Computed values

Within MS-B86bl, L12 PbPt₃ (Pm3̄m) is found to have a N(E) within ~0.2 eV of E_F of 0.306 states/eV per atom and an average v_F of 3.066 10⁵ m/s.
Within HISS, cubic RuCa₄ (Pm3̄m) is found to have a bulk modulus K of 30 GPa.
Within PBEsol, V2Cr2Mo (Amm2) is found to have a bulk modulus K of 246 GPa.
AuInTe2 (P1) (+0.8% biaxial strain in the (001) plane) was studied in r2SCAN (remark: without LO-TO splitting), where its highest-frequency Γ mode without LO–TO splitting equals 190 cm⁻¹.
Within HSE06, cubic AlNiPtHf (F4̄3m) (remark: doubtful: it includes the strain energy of another functional's geometry) is found to have a formation enthalpy of -0.92 eV atom⁻¹.
Within PBEsol, monoclinic ordered FrAu₃Se₁.₅S₀.₅ (Cm) is found to have a bulk modulus K of 12 GPa.
Within v2-sregTM, K2NaLiSSe (Pmm2) (remark: doubtful) is found to have a hole effective mass (harmonic mean over directions) of 1.391 m0.
Within PBEsol, orthorhombic Al₇Ir (Pmmm) is found to have a computed energy band gap of 0.00 eV.
Within PBEsol, rhombohedral SnCaTe₂ (R3̄m) is found to have a conduction-band effective mass of 0.18 m0.
CuAu-type InAgS₂ was studied in LDA (remark: without LO-TO splitting), where its highest-frequency Γ mode without LO–TO splitting equals 299 cm⁻¹.
tetragonal Cu₂YMg₂ (I4/mmm) was studied in HSE06, where its frequency of the lowest Γ-point optical mode (negative values denote imaginary frequencies) equals 112.0 cm⁻¹.
Within r²SCAN+rVV10, monoclinic CuSn₂O₂Cl₂ (C2/m) is found to have a magnetization M of 0.14 μB/atom.
Within HISS+SOC, hexagonal Al₃IrMg₂ (P6₃/mmc) is found to have a computed energy band gap of 0.00 eV.
tetragonal ordered LiMg₀.₅Zn₀.₅As (P4̄m2) was studied in LDA, where its frequency of the lowest Γ-point optical mode (negative values denote imaginary frequencies) equals 102.8 cm⁻¹.
VCrRu2 (P4/mmm) was studied in PBEsol, where its magnetization M equals 0.62 μB/atom.
orthorhombic AgSi (Immm) was studied in HSE06, where its N(E) within ~0.2 eV of E_F equals 0.233 states/eV per atom and its average v_F equals 7.609 10⁵ m/s.